1. PaAuTlTe4 in #11, 197Au nuclear gamma resonance (NGR) spectrum: r²SCAN+rVV10 quadrupole splitting (QS) at the Au site -2.09 mm/s, Vzz at the Au nucleus -18.0 ×10²¹ V/m², electric field gradient asymmetry η at the gold nucleus 0.77
2. CaAu2Br8 in I422, 197Au Mössbauer spectrum: r²SCAN+rVV10 quadrupole splitting (QS) at the Au site -0.10 mm/s, Vzz at the Au nucleus -0.90 ×10²¹ V/m², electric field gradient asymmetry η at the gold nucleus 0.43
3. BaSrAuGe3 in Fmmm, 197Au Mössbauer spectrum: r2SCAN meta-GGA quadrupole splitting (QS) at the Au site 3.21 mm/s, Vzz at the Au nucleus 30.3 ×10²¹ V/m², electric field gradient asymmetry η at the gold nucleus 0.05
4. Ca2IrIn8 in P4/mmm, 193Ir Mössbauer spectrum: r2SCAN meta-GGA quadrupole splitting (QS) at the Ir site 0.21 mm/s, Vzz at the Ir nucleus 1.39 ×10²¹ V/m², electric field gradient asymmetry η at the iridium nucleus 0.00
5. AlAuPd6 in #123, 197Au nuclear gamma resonance (NGR) spectrum: r2SCAN meta-GGA quadrupole splitting (QS) at the Au site 0.26 mm/s, Vzz at the Au nucleus 2.40 ×10²¹ V/m², electric field gradient asymmetry η at the gold nucleus 0.00
6. Ba3AuSi2 in P21/c, 197Au Mössbauer spectrum: r2SCAN meta-GGA quadrupole splitting (QS) at the Au site -5.37 mm/s, Vzz at the Au nucleus -49.0 ×10²¹ V/m², electric field gradient asymmetry η at the gold nucleus 0.46
7. AuFe2Y5 in #140, 197Au nuclear gamma resonance (NGR) spectrum: r2SCAN meta-GGA quadrupole splitting (QS) at the Au site -0.01 mm/s, Vzz at the Au nucleus -0.11 ×10²¹ V/m², electric field gradient asymmetry η at the gold nucleus 0.00
8. AuSi in #63, 197Au nuclear gamma resonance (NGR) spectrum: r2SCAN meta-GGA quadrupole splitting (QS) at the Au site 5.50 mm/s, Vzz at the Au nucleus 51.0 ×10²¹ V/m², electric field gradient asymmetry η at the gold nucleus 0.32
9. SrIr2Zn3 in Cmcm, 193Ir Mössbauer spectrum: r2SCAN meta-GGA quadrupole splitting (QS) at the Ir site -5.92 mm/s, Vzz at the Ir nucleus -37.8 ×10²¹ V/m², electric field gradient asymmetry η at the iridium nucleus 0.30
10. ZnCuIr2Sc4 in #166, 193Ir nuclear gamma resonance (NGR) spectrum: r2SCAN meta-GGA quadrupole splitting (QS) at the Ir site 0.01 mm/s, Vzz at the Ir nucleus 0.077 ×10²¹ V/m², electric field gradient asymmetry η at the iridium nucleus 0.00
11. IrSr4Ba in #12, 193Ir nuclear gamma resonance (NGR) spectrum: r2SCAN meta-GGA quadrupole splitting (QS) at the Ir site -1.75 mm/s, Vzz at the Ir nucleus -11.2 ×10²¹ V/m², electric field gradient asymmetry η at the iridium nucleus 0.26
12. Ir4InSn6 in I-42m, 193Ir Mössbauer spectrum: r2SCAN meta-GGA quadrupole splitting (QS) at the Ir site -0.77 mm/s, Vzz at the Ir nucleus -4.42 ×10²¹ V/m², electric field gradient asymmetry η at the iridium nucleus 0.92
13. AgAuS3 in P21/c, 197Au Mössbauer spectrum: r2SCAN meta-GGA quadrupole splitting (QS) at the Au site -5.24 mm/s, Vzz at the Au nucleus -49.2 ×10²¹ V/m², electric field gradient asymmetry η at the gold nucleus 0.17
14. IrNi2Cr in #119, 193Ir nuclear gamma resonance (NGR) spectrum: r2SCAN meta-GGA quadrupole splitting (QS) at the Ir site 0.11 mm/s, Vzz at the Ir nucleus 0.73 ×10²¹ V/m², electric field gradient asymmetry η at the iridium nucleus 0.29
15. LaIrI in P-3m1, 193Ir Mössbauer spectrum: r²SCAN+rVV10 quadrupole splitting (QS) at the Ir site 2.34 mm/s, Vzz at the Ir nucleus 15.2 ×10²¹ V/m², electric field gradient asymmetry η at the iridium nucleus 0.00
16. Ir3CoCa2 in #166, 193Ir nuclear gamma resonance (NGR) spectrum: r2SCAN meta-GGA quadrupole splitting (QS) at the Ir site -3.28 mm/s, Vzz at the Ir nucleus -20.4 ×10²¹ V/m², electric field gradient asymmetry η at the iridium nucleus 0.52
17. Sn2GaAu in #160, 197Au nuclear gamma resonance (NGR) spectrum: r2SCAN meta-GGA quadrupole splitting (QS) at the Au site 0.14 mm/s, Vzz at the Au nucleus 1.29 ×10²¹ V/m², electric field gradient asymmetry η at the gold nucleus 0.00
18. GaIrCoNb in #119, 193Ir nuclear gamma resonance (NGR) spectrum: r2SCAN meta-GGA quadrupole splitting (QS) at the Ir site -0.61 mm/s, Vzz at the Ir nucleus -3.96 ×10²¹ V/m², electric field gradient asymmetry η at the iridium nucleus 0.00
19. Ir2NiNb in #123, 193Ir nuclear gamma resonance (NGR) spectrum: r2SCAN meta-GGA quadrupole splitting (QS) at the Ir site 2.12 mm/s, Vzz at the Ir nucleus 13.7 ×10²¹ V/m², electric field gradient asymmetry η at the iridium nucleus 0.17
20. Ga7AuLa2 in #99, 197Au nuclear gamma resonance (NGR) spectrum: r2SCAN meta-GGA quadrupole splitting (QS) at the Au site -0.12 mm/s, Vzz at the Au nucleus -1.13 ×10²¹ V/m², electric field gradient asymmetry η at the gold nucleus 0.00
21. IrYCa2O6 in #14, 193Ir nuclear gamma resonance (NGR) spectrum: r2SCAN meta-GGA quadrupole splitting (QS) at the Ir site 2.62 mm/s, Vzz at the Ir nucleus 16.5 ×10²¹ V/m², electric field gradient asymmetry η at the iridium nucleus 0.45
22. Au3Ir2Hf3 in #189, 197Au nuclear gamma resonance (NGR) spectrum: r2SCAN meta-GGA quadrupole splitting (QS) at the Au site 3.08 mm/s, Vzz at the Au nucleus 28.7 ×10²¹ V/m², electric field gradient asymmetry η at the gold nucleus 0.25
23. Au2EuCaGe2 in #44, 197Au nuclear gamma resonance (NGR) spectrum: r2SCAN meta-GGA quadrupole splitting (QS) at the Au site 4.39 mm/s, Vzz at the Au nucleus 41.4 ×10²¹ V/m², electric field gradient asymmetry η at the gold nucleus 0.07
24. Sn4Au2Ir in #12, 193Ir nuclear gamma resonance (NGR) spectrum: r2SCAN meta-GGA quadrupole splitting (QS) at the Ir site 1.18 mm/s, Vzz at the Ir nucleus 7.37 ×10²¹ V/m², electric field gradient asymmetry η at the iridium nucleus 0.50
25. AuMg4Ba in #51, 197Au nuclear gamma resonance (NGR) spectrum: r2SCAN meta-GGA quadrupole splitting (QS) at the Au site 0.81 mm/s, Vzz at the Au nucleus 7.39 ×10²¹ V/m², electric field gradient asymmetry η at the gold nucleus 0.42
26. BiAu2Cs4As in #38, 197Au nuclear gamma resonance (NGR) spectrum: r²SCAN+rVV10 quadrupole splitting (QS) at the Au site -5.20 mm/s, Vzz at the Au nucleus -49.0 ×10²¹ V/m², electric field gradient asymmetry η at the gold nucleus 0.10
27. AuPd3Ca4 in #25, 197Au nuclear gamma resonance (NGR) spectrum: r2SCAN meta-GGA quadrupole splitting (QS) at the Au site 2.18 mm/s, Vzz at the Au nucleus 20.3 ×10²¹ V/m², electric field gradient asymmetry η at the gold nucleus 0.28
28. IrSrSi3 in #107, 193Ir nuclear gamma resonance (NGR) spectrum: r2SCAN meta-GGA quadrupole splitting (QS) at the Ir site -0.83 mm/s, Vzz at the Ir nucleus -5.41 ×10²¹ V/m², electric field gradient asymmetry η at the iridium nucleus 0.00
29. Ir2CoGa in P4/mmm, 193Ir Mössbauer spectrum: r2SCAN meta-GGA quadrupole splitting (QS) at the Ir site -0.10 mm/s, Vzz at the Ir nucleus -0.64 ×10²¹ V/m², electric field gradient asymmetry η at the iridium nucleus 0.00
30. Al3Au2IrTiHf2 in #38, 197Au nuclear gamma resonance (NGR) spectrum: r2SCAN meta-GGA quadrupole splitting (QS) at the Au site -1.23 mm/s, Vzz at the Au nucleus -10.5 ×10²¹ V/m², electric field gradient asymmetry η at the gold nucleus 0.83
31. Au2NdGe2 in #139, 197Au nuclear gamma resonance (NGR) spectrum: r2SCAN meta-GGA quadrupole splitting (QS) at the Au site -0.96 mm/s, Vzz at the Au nucleus -9.03 ×10²¹ V/m², electric field gradient asymmetry η at the gold nucleus 0.00
32. IrSCl in #156, 193Ir nuclear gamma resonance (NGR) spectrum: r²SCAN+rVV10 quadrupole splitting (QS) at the Ir site -0.83 mm/s, Vzz at the Ir nucleus -5.35 ×10²¹ V/m², electric field gradient asymmetry η at the iridium nucleus 0.00